Simulation summary

Q: What does HSE06 give for Mo substituting for Nb (12-fold site) in Nb5Te4 [I4/m] (1 in 15) (remark: doubtful: the cells may differ in a second way, such as a distortion that only some of them made, so their differences needn't come from the stated change)?
A: The density of states within about 0.4 eV of the Fermi level is 0.266 states/eV per atom.

Task: estimate the PBEsol result for the AsBa$_2$NZn (010) surface [P2$_1$/m] (4.1 Å thick).
Answer: ionization energy 2.4 eV

Task: estimate the HSE06 result for the BiPSc$_2$ (11$\bar{2}$0) surface [R3m] (3.7 Å thick).
Answer: ionization energy 4.1 eV

Task: estimate the AM05 result for a neutral In-on-Co antisite in LaCoIn5 [P4/mmm] (28-atom cell).
Answer: density of states within about 0.4 eV of the Fermi level 0.494 states/eV per atom

Task: estimate the TPSS result for Cd$_2$HgS$_2$Te [Imm2] (remark: doubtful: the gap is so narrow that the bands may be inverted).
Answer: electron effective mass 0.05 electron masses

Q: What does PBEsol give for a substitutional Cu impurity at the Fe site in D019 Fe$_3$Ga [P6$_3$/mmc] (1 out of 18)?
A: The lattice constant a is 5.093 Å, the lattice constant c is 4.120 Å, the mean distance from the doped site to its 12 nearest neighbours is 2.545 Å and the change in volume per atom is 0.308 %.

Task: estimate the r2SCAN result for the BCo (110) surface [I4$_1$/amd] (5.2 Å thick).
Answer: mean distance to the nearest neighbour 1.911 Å, distance between the film's outermost nuclei 4.020 Å and shortest distance between two atoms 1.787 Å

Q: What does rVV10 give for V5Pd [C2/m]?
A: The density of states within about 0.2 eV of the Fermi level is 0.959 states/eV per atom.

Q: What does r2SCAN give for AuPdV [I4mm]?
A: The density of states within about 0.2 eV of the Fermi level is 0.988 states/eV per atom, the mean Fermi velocity is 3.328 10⁵ m/s, the shear modulus (Hill average) is 64.52 GPa, the Young's modulus (Hill average) is 173.4 GPa, the elastic constant C11 is 300.0 GPa and the elastic constant C12 is 113.7 GPa.

Task: estimate the SevenNet-l3i5 (machine-learned potential) result for NiAu2In [I4/mmm].
Answer: lowest optical phonon at the zone centre (negative if imaginary) 48.52 cm⁻¹

Q: What does HSE06 give for the NaS$_2$Sc (11$\bar{2}$0) surface [R$\bar{3}$m] (5.6 Å thick)?
A: The theoretical band gap is 2.5 eV.

Q: What does HSEsol give for a thin (110)-oriented layer of Pd$_5$Sn (≈9-Å-thick layer, film plane {111} in the underlying cubic frame, outermost Pd exchanged for Ni) (remark: doubtful)?
A: The work function is 4.4 eV.